Q: What does scalar-relativistic r²SCAN give for a free pair of neutral copper and cadmium atoms (spin-polarized (unrestricted), lowest state found)?
A: The expectation value of S² (0.7 Å apart) is 0.76, the expectation value of S² (0.8 Å apart) is 3.76, the expectation value of S² (0.9 Å apart) is 3.76, the expectation value of S² (1 Å apart) is 3.76, the expectation value of S² (1.1 Å apart) is 0.76 and the expectation value of S² (1.2 Å apart) is 0.77.

Q: What does scalar-relativistic r²SCAN give for a free pair of neutral beryllium and barium atoms (spin-polarized (unrestricted), lowest state found)?
A: The expectation value of S² (1.5 Å apart) is 2.25, the expectation value of S² (1.6 Å apart) is 2.31, the expectation value of S² (1.8 Å apart) is 2.11, the expectation value of S² (2 Å apart) is 2.13, the expectation value of S² (2.2 Å apart) is 2.10 and the expectation value of S² (2.4 Å apart) is 2.08.

Task: estimate the scalar-relativistic r²SCAN result for a free pair of neutral neon and vanadium atoms (spin-polarized (unrestricted), lowest state found).
Answer: expectation value of S² (0.125 Å apart) 3.75, expectation value of S² (0.15 Å apart) 3.75, expectation value of S² (0.2 Å apart) 0.75, expectation value of S² (0.25 Å apart) 0.76, expectation value of S² (0.3 Å apart) 0.76 and expectation value of S² (0.35 Å apart) 0.76

Q: What does scalar-relativistic r²SCAN give for a free pair of neutral oxygen and zirconium atoms (spin-polarized (unrestricted), lowest state found)?
A: The expectation value of S² (0.45 Å apart) is 2.00, the expectation value of S² (0.5 Å apart) is 2.00, the expectation value of S² (0.6 Å apart) is 2.06, the expectation value of S² (0.7 Å apart) is 1.01, the expectation value of S² (0.8 Å apart) is 1.01 and the expectation value of S² (0.9 Å apart) is 2.00.